DFT results

Crystal	System	Theory	Remark	Result
Si_Ni at the Σ3 (111)[11̄0] STGB in CsCl-type NiAl	on a Ni site at a distance of 1.2 Å from the grain boundary plane, 1 solute atom per 0.57 nm² of boundary	r2SCAN	not checked against measurements	segregation energy from a substitutional site in bulk NiAl (negative if bound) -1.30 eV
pristine Cu(111) compared to a-SiO₂ with a surface OH density of 4.1 per nm²	initial uptake of MoCl5 after the inhibitor butylphosphonic acid (100 Pa; a full layer wherever it stays), precursor pressure of 10 Pa	transition-state theory on rev-vdW-DF2//r²SCAN+rVV10 (no better than guessing on published processes)	this method missed its lab check on sticking probabilities; first steps on ideal surfaces, not a film's selectivity; one patch of a glass that a learned potential made; the limits are for a further step that takes 1 s or no time; the slab has a lower form; this approach missed its lab check on selectivity; uptake on Cu(111) is rough; uptake on SiO2 is rough	lower limit of log10 of the uptake rate on Cu(111) over that on SiO2 (250 °C) -28.3; lower limit of log10 of the uptake rate on Cu(111) over that on SiO2 (400 °C) -22.3; upper limit of log10 of the uptake rate on Cu(111) over that on SiO2 (250 °C) -25.0; upper limit of log10 of the uptake rate on Cu(111) over that on SiO2 (400 °C) -19.4
amorphous In-Ga-Zn oxide (In:Ga:Zn = 3:1:2)	In atom (bonded to 5 O; to 6 O without the defect; 2.46 Å from the defect) at an O vacancy (charge +2; the missing O was bonded to 3 In and 1 Ga; nearest metals Ga at 2.2 Å, In at 2.3 Å, In at 2.4 Å, In at 2.5 Å and Zn at 3.2 Å)	r2SCAN	such values missed their lab check, which had only other elements; a learned potential made the glass	quadrupole coupling C_Q of ¹¹⁵In -167 MHz; field-gradient asymmetry η 0.49
Si(OEt)4 adsorbed on hydroxylated anatase TiO2(001), with 4.7 terminal OH per nm²	coverage 0.78 per nm², intact	r²SCAN+rVV10	the real surface's reconstruction is left out	deformation energy of the surface 1.68 eV; deformation energy of the adsorbate 3.48 eV; interaction energy of the deformed adsorbate and surface -6.94 eV; nonlocal dispersion term of the adsorption energy -0.94 eV
NF3 adsorbed on Ru(0001), with a full layer of H in fcc hollows	coverage 0.99 per nm², intact	rev-vdW-DF2	not checked against measurements	adsorption energy (negative if bound) -0.15 eV
elementary step SiCl₂* → SiCl* + Cl* on the Si-terminated (011) surface of MnP-type RhSi (axes b < a < c)	-	r²SCAN+rVV10//rev-vdW-DF2	not checked against measurements	reaction energy (each species adsorbed separately) -0.01 eV
Si-C cleavage by HF(aq) in Si(OH)₃-CH₂SiH₃ (cluster model for SiC or SiCO)	no further explicit waters, etchant at 1 mol/L, a second alternative to the lowest path found, dissociative path	ωB97M-V/SMD//B3LYP-D4	this method missed its lab check	Gibbs energy barrier at 25 °C (largest rise from the reactants or any minimum reached first) 162.7 kJ/mol
zinc blende AlN co-doped with 25% Mg and 25% Si on the cation sites	zero pressure, one Al₂₄Mg₁₂Si₁₂N₄₈ SQS	r2SCAN	not checked against measurements	energy relative to the wurtzite phase 53.3 meV per formula unit
O_i in a-InGaZnO₄ (quench rate 270 K/ps)	EF at the CBM, referenced to ½O₂	HSE06	a learned potential made the glass; not checked against measurements, and a related check on crystals missed	standard deviation over sites of the formation energy (charge 0) 0.21 eV; standard deviation over sites of the formation energy (charge -2) 0.37 eV
slab model of the monoclinic ZrO₂ (011) surface (P21/c, free-standing, 8 cation layers)	F substituted for O at 2 F per O, 3 O replaced per 38 Å² on each face	r²SCAN+rVV10	not checked against measurements	mean cation Bader charge in cation layer 1 (counted from the surface, mean of both faces) 2.75 e; mean cation Bader charge in cation layer 2 (counted from the surface, mean of both faces) 2.71 e; mean cation Bader charge in cation layer 3 (counted from the surface, mean of both faces) 2.68 e; mean cation Bader charge in cation layer 4 (counted from the surface, mean of both faces) 2.67 e
unsupported (010) nanosheet comprising 6 cationic layers of orthorhombic Pca21-Hf₀.₅Zr₀.₅O₂	clean slab, biaxial strain of -1.5%, polar axis along c, alternating Hf/Zr layers	r²SCAN+rVV10	not checked against measurements; the k-mesh can miss a band edge	ionisation energy (mean of both faces) 7.38 eV; electron affinity (mean of both faces) 3.08 eV; computed band gap (counting any surface states) 4.30 eV
Pt(CH3)Cp adsorbed on Si-terminated PtSi(011) (axes b < a < c)	-	rev-vdW-DF2	the surface itself rearranges	net Bader charge on the adsorbate -1.42 e; work function change on adsorption (one adsorbate per 1.58 nm²) -0.52 eV; highest harmonic wavenumber of the adsorbate 3106 cm-1